Simulation summary

- GeSi₆C₆Sn [Cm], neutral vacancy on the carbon sublattice (VC) (site 4 of 6), calculated in a cell of 28 atoms: HSE06 hybrid DFT density of states within about 0.4 eV of the Fermi level 0.075 states/eV per atom
- Mn₃GeC [R-3m], antimony atom occupying a germanium lattice site (SbGe), substitution level 1/7: r2SCAN meta-GGA density of states within about 0.4 eV of the Fermi level 0.536 states/eV per atom, spin polarisation near the Fermi level -48.57 %, net spin moment of the cell 73.56 μB, largest spin moment on one atom 3.329 μB
- Sc10Ge4N3 [I4/mmm], C substituting for N (site 1 of 2), 1 in 6: HSE06 hybrid DFT density of states within about 0.4 eV of the Fermi level 0.483 states/eV per atom
- Be7FeCu8 [Fd-3m], far pair: HISS (remark: doubtful: the run may have ended in a false, metastable or unconverged electronic or spin state) density of states within about 0.4 eV of the Fermi level 0.236 states/eV per atom, spin polarisation near the Fermi level -12.30 %, net spin moment of the cell 6.476 μB, largest spin moment on one atom 3.251 μB
- Y₂Au₃Al₄Sn [P-4m2]: DFT-LDA density of states within about 0.4 eV of the Fermi level 0.324 states/eV per atom
- La₃Ni₂N₃P₂ [I4/mmm]: DFT (PBEsol) density of states within about 0.4 eV of the Fermi level 0.318 states/eV per atom
- ζ′-Au₅Sn, copper atom occupying a gold lattice site (CuAu) (next to 10 Au and 2 Sn), substitution level 1/20: HSE06 hybrid DFT density of states within about 0.4 eV of the Fermi level 0.243 states/eV per atom
- Ba₂Pt₃ZnSi₄ [P-4m2], neutral zinc-on-platinum antisite defect (ZnPt) (5-fold site), calculated in a cell of 30 atoms: DFT-LDA density of states within about 0.4 eV of the Fermi level 0.451 states/eV per atom
- Ag₅Cu₂ [I4/mmm], neutral silver self-interstitial (Agᵢ), calculated in a cell of 35 atoms: r2SCAN meta-GGA density of states within about 0.4 eV of the Fermi level 0.263 states/eV per atom
- VW₅Mo₆ [Immm]: r2SCAN meta-GGA density of states within about 0.4 eV of the Fermi level 0.460 states/eV per atom
- Co₃GaC [Pm-3m], aluminum atom occupying a gallium lattice site (AlGa), substitution level 1/7: r2SCAN meta-GGA density of states within about 0.4 eV of the Fermi level 0.717 states/eV per atom
- titanium(II) sulfide [P6₃/mmc], selenium atom occupying a sulfur lattice site (SeS), 6.25% Se-doped: DFT (PBEsol) density of states within about 0.4 eV of the Fermi level 0.562 states/eV per atom
- dizirconium silicide [I4/mcm], indium atom occupying a silicon lattice site (InSi), substitution level 1/8: DFT-LDA density of states within about 0.4 eV of the Fermi level 0.656 states/eV per atom
- L12 Fe₃Ge, niobium atom occupying an iron lattice site (NbFe), substitution level 1/24: r2SCAN+rVV10 density of states within about 0.4 eV of the Fermi level 0.445 states/eV per atom, spin polarisation near the Fermi level -10.21 %, net spin moment of the cell 59.85 μB, largest spin moment on one atom 2.830 μB
- TiMo5Pt2 [P-4m2], neutral H interstitial, 32-atom cell: HSE06 hybrid DFT density of states within about 0.4 eV of the Fermi level 0.736 states/eV per atom
- Mg₃AlB₈ [P6/mmm], neutral boron-on-aluminum antisite defect (BAl), calculated in a cell of 48 atoms: SOGGA density of states within about 0.4 eV of the Fermi level 0.203 states/eV per atom
- Ca₃Ir₂Ge₄ [C2/m], cobalt atom occupying an iridium lattice site (CoIr), substitution level 1/8: r2SCAN meta-GGA density of states within about 0.4 eV of the Fermi level 0.413 states/eV per atom
- CaTiSb₂ [R3m], lutetium atom occupying a calcium lattice site (LuCa), substitution level 1/7: DFT (PBEsol) density of states within about 0.4 eV of the Fermi level 0.554 states/eV per atom
- Zr7C3N4 [Cm], F substituting for N (site 2 of 4), 1 in 12: HSE06 hybrid DFT density of states within about 0.4 eV of the Fermi level 0.207 states/eV per atom
- Zr₂Ti₂CrN₅ [R3m], neutral vacancy on the titanium sublattice (VTi) (site 1 of 2), calculated in a cell of 40 atoms: DFT (PBEsol) density of states within about 0.4 eV of the Fermi level 0.363 states/eV per atom, spin polarisation near the Fermi level 1.94 %, net spin moment of the cell 8.637 μB, largest spin moment on one atom 2.080 μB
- Nb₄AuZnC₂ [P-6m2]: rev-vdW-DF2 density of states within about 0.4 eV of the Fermi level 0.495 states/eV per atom
- Ti₂TaSn [P4/mmm]: DFT (PBEsol) density of states within about 0.4 eV of the Fermi level 0.826 states/eV per atom
- A15 V₃Co, copper atom occupying a cobalt lattice site (Cu_Co), substitution level 1/8: DFT-LDA density of states within about 0.4 eV of the Fermi level 1.153 states/eV per atom
- Ti₂Ag [I4/mmm], sodium atom occupying a silver lattice site (NaAg), substitution level 1/9: HSE12s density of states within about 0.4 eV of the Fermi level 0.534 states/eV per atom